Task: estimate the MS1 result for hexagonal Ti$_{3}$Ru$_{2}$Ga$_{3}$ in P-62m, No. 189.
Answer: near-Fermi-level density of states (DOS, window half-width ≈ 0.2 eV) 0.664 states/eV per atom

Q: What does LDA give for tetragonal CdMnSi in P4/nmm, No. 129 (constrained to the MgMnSi lattice)?
A: The near-Fermi-level density of states (DOS, window half-width ≈ 0.2 eV) is 0.543 states/eV per atom, the spin polarisation in the vicinity of the Fermi level is -1.90 % and the largest on-site spin moment is 1.764 Bohr magnetons.

Task: estimate the r2SCAN+rVV10 result for orthorhombic TaNb$_{2}$Cr$_{2}$N$_{5}$ in Imm2, No. 44 (under 10 GPa pressure).
Answer: near-Fermi-level density of states (DOS, window half-width ≈ 0.2 eV) 0.391 states/eV per atom, spin polarisation in the vicinity of the Fermi level 0.43 % and largest on-site spin moment 2.489 Bohr magnetons

Q: What does r2SCAN give for Pd4AuIn in C2/m (+1.6% biaxial strain in the (001) plane, other dimensions held)?
A: The near-Fermi-level density of states (DOS, window half-width ≈ 0.2 eV) is 0.433 states/eV per atom, the energy difference ΔE with respect to the unstrained lattice is 8.799 meV/atom and the mean in-plane normal stress in the tension-positive convention is 5.279 GPa.

Task: estimate the PBEsol result for rhombohedral MoCo$_{3}$Si$_{4}$ in R3, No. 146 (biaxially strained by -1% in the (0001) plane).
Answer: near-Fermi-level density of states (DOS, window half-width ≈ 0.2 eV) 0.738 states/eV per atom, energy difference ΔE with respect to the unstrained lattice 2.507 meV/atom and mean in-plane normal stress in the tension-positive convention -3.458 GPa

Q: What does OFR2 give for BaIr in Cmcm?
A: The near-Fermi-level density of states (DOS, window half-width ≈ 0.2 eV) is 0.543 states/eV per atom and the relative total energy (R-3m phase taken as zero) is 14.51 meV/atom.

Q: What does PBEsol+SOC give for tetragonal Co$_{2}$FeNi$_{3}$ in P4/mmm, No. 123?
A: The near-Fermi-level density of states (DOS, window half-width ≈ 0.2 eV) is 1.018 states/eV per atom, the largest on-site spin moment is 2.484 Bohr magnetons and the largest single-atom μ$_{orb}$ (magnitude) is 0.079 Bohr magnetons.

Task: estimate the optB86b-vdW result for orthorhombic ZrNb$_{2}$Ti$_{3}$Ge$_{2}$Si in Amm2, No. 38.
Answer: near-Fermi-level density of states (DOS, window half-width ≈ 0.2 eV) 0.370 states/eV per atom